Calculated properties

Calculations on a neutral S vacancy (next to 1 Hf and 2 Zr) in a sheet of hafnium zirconium sulfide (HfZr₂S₆) (cell size N_atoms = 27) with GGA-PBEsol yield a vacuum work function of 5.2 eV.
Calculations on an In substitutional on Cd in Li₂AuCd intermetallic (Fm3̄m, cubic) (1 out of 8) with r²SCAN+D4 (remark: doubtful: it includes the strain energy of another functional's geometry) yield a substitution energy of -0.1 eV.